DFT results

Formula	Symmetry	System	Method	Remark	Result
tetragonal LaOF	-	-	r2SCAN meta-GGA	-	modulus of elasticity in shear 52 GPa; Young's modulus 135 GPa
YNi4B	P6/mmm	(10-10) surface, no spin	r2SCAN meta-GGA	-	surface energy σ 2.18 J/m^2
Mg2CdN2	P-3m1	(01-11) surface	r2SCAN+rVV10	-	ionization energy 3.41 eV
RbBa2AgHg2Se2S2F2	C2/m	(010)-oriented surface	r2SCAN meta-GGA	-	ionization energy 2.91 eV
TlAgCd2Se2S2	Fmm2	(110)-oriented surface	r2SCAN meta-GGA	-	surface energy σ 0.44 J/m^2
Sr6Zn2As2Se5	R-3m	-	r2SCAN+rVV10	-	calculated density 4.83 g/cm3; energy relative to competing phases 11 meV atom⁻¹; cohesive energy per atom 4.16 eV/atom
SrMg6Al6Ti2O20	R-3	-	r2SCAN+U	-	energy relative to competing phases 76 meV atom⁻¹
CeNi2Cu3	P6/mmm	-	DFT (PBEsol)	-	modulus of elasticity in shear 54 GPa; Young's modulus 143 GPa
Li8Th3HfTe12	C2	(22-1)-oriented surface	r2SCAN meta-GGA	-	surface energy σ 0.36 J/m^2
Ba4Nd4Cd4HF	I-4	face: (0 0 1)	r2SCAN+rVV10	with most of the surface rearranged	A({001})/A_total from the Wulff construction 37 %
Ga11AlO18	Cm	-	r2SCAN+rVV10	-	volume per atom 10.3 A^3/atom
Nb2SnB3	Cmmm	(100)-oriented surface, slab: large	learned potential, on a structure that it relaxed and DFT didn't	-	hydrogen adsorption energy predicted by a machine-learning interatomic potential on a structure optimised by the potential rather than by DFT -0.60 eV
Ti2FeCo	Fm-3m	-	r2SCAN meta-GGA	-	modulus of elasticity in shear 89 GPa; Young's modulus 222 GPa
TbPtSn	P-62m	-	DFT (PBEsol)	-	calculated density 12.35 g/cm3; electronic density of states at the Fermi level N(EF) 0.30 per eV per atom
CdSnO3	R3c	-	an optimally tuned hybrid (PBE-based, with a spin-orbit correction)	-	calculated difference between the minimum direct gap and the fundamental gap with the optimally tuned hybrid functional 0.00 eV
CuTcO4	Fd-3m	-	r2SCAN+U	-	net spin moment 0.00 Bohr magnetons per atom
Hg2CdSe3	Cc	-	the study of doping limits (r2SCAN+rVV10, against HSE06's band edges)	-	CBM energy minus n-type Fermi-level pinning energy -0.85 eV; p-type pinning level E_pin − E_VBM -0.04 eV
CoNiSi2	P2_1	-	r2SCAN meta-GGA	-	modulus of elasticity in shear 100 GPa; Young's modulus 261 GPa
BaHfSi3O9	P321	-	r2SCAN meta-GGA	-	net spin moment 0.00 Bohr magnetons per atom
Co5Ge	C2/m	-	r2SCAN meta-GGA	-	net spin moment 1.35 Bohr magnetons per atom
Ba2La8Al2O2N3	P4/mmm	-	r2SCAN meta-GGA	-	formation enthalpy -1.25 eV/atom
NaY2OF5	I-4m2	-	HSE06 hybrid DFT	-	calculated band-gap energy 7.69 eV
LaNb3O9	Pnma	-	r2SCAN meta-GGA	-	volume per atom 12.2 A^3/atom
Hf2Cr2C3	C2/m	-	r2SCAN meta-GGA	-	modulus of elasticity in shear 145 GPa; Young's modulus 349 GPa
Na5IO6	C2/m	-	r2SCAN meta-GGA	-	bulk modulus K 58 GPa
Nb3Ni2Si	Fd-3m	(311) surface, no spin	DFT (PBEsol)	-	surface energy σ 2.73 J/m^2
MgB2C2	Pbcm	-	HSE06 hybrid DFT	-	calculated minimum direct band gap 1.76 eV
Zr2Mn2FeAl	Cmcm	(010)-oriented surface	r2SCAN meta-GGA	-	surface energy σ 2.00 J/m^2
ScTe3	P2_1/m	-	r2SCAN+D4	-	bulk modulus K 25 GPa
Nb4KrF22	P1	-	r2SCAN+rVV10	-	formation enthalpy -2.99 eV/atom
LiFeIr2	Fm-3m	(110)-oriented surface	r2SCAN meta-GGA	-	surface energy σ 2.19 J/m^2
Ti6Al2N	I4/mmm	-	r2SCAN meta-GGA	-	volume per atom 15.1 A^3/atom